crystal, space group, case, theory, remark, isotropic component of the ⁹¹Zr hyperfine tensor [MHz]
monoclinic ZrO2, P21/c, "Cr on Zr's site, charge 0, spin 1, about C1 symmetry, nucleus: Zr with 7 O at 2.04 to 2.28 Å, 3.1 Å from the atom with the most spin", PBEsol on HSE06 geometries, hardly checked against measurements for such a metal; the isotropic part is numerically unsure by about 3 MHz; the isotropic part lacks core polarization, -11.7
ordered Hf0.5Zr0.5O2, "Pc, no. 7", "strontium-for-hafnium substitution (Sr(Hf)), polar orthorhombic phase, Hf and Zr in alternate (001) planes, charge -1, spin 1/2, about C1 symmetry, nucleus: Zr with 7 O at 2.03 to 2.29 Å, 4.01 Å from the atom with the most spin", HSE, this charge is never the stable one; the isotropic part is numerically unsure by about 3 MHz; the isotropic part lacks core polarization, -16.2
cubic Y2O3, Ia-3, "Zr on Y's site next to interstitial O, charge 0, spin 1/2, on the Y site with 6 O at a mean 2.28 Å, about C1 symmetry, nucleus: Zr with 7 O at 2.12 to 2.25 Å, part of the defect, 2.12 Å from the atom with the most spin", PBEsol on HSE06 geometries, this charge is never the stable one; the isotropic part is numerically unsure by about 3 MHz; the isotropic part lacks core polarization, 11.7
monoclinic HfO2, -, "zirconium–nitrogen defect pair (Zr(Hf)–N(i)), charge +2, spin 1/2, about C1 symmetry, nucleus: Zr with 7 O at 2.07 to 2.29 Å and 1 N at 2.40 Å, part of the defect, 2.4 Å from the atom with the most spin", PBEsol on HSE06 geometries, the isotropic part is numerically unsure by about 3 MHz; the isotropic part lacks core polarization, 4.57